optPBE-vdW run on AgCuAl (space group P21/m) finished: computed Eg = 0.0 eV
rMS-RPBEl run on La₂AgSn₂(100) surface (space group P4/mbm, no. 127), t_film = 11.4 Å (remark: doubtful: it includes the strain energy of another functional's geometry) finished: surface energy = 0.9 J/m^2
r²SCAN+D3(BJ) run on Ti₄CO(110) surface (space group I4₁md, no. 109), t_film = 9.9 Å finished: work function φ = 3.4 eV
MACE-MPA-0 (machine-learned potential) run on MgFeRh₄Al₂ (space group P4/mmm, no. 123), neutral Mg antisite on the Al site (MgAl) (site 2 of 2), 32 atoms per supercell, pure elements as reference finished: E_f = 1.2 eV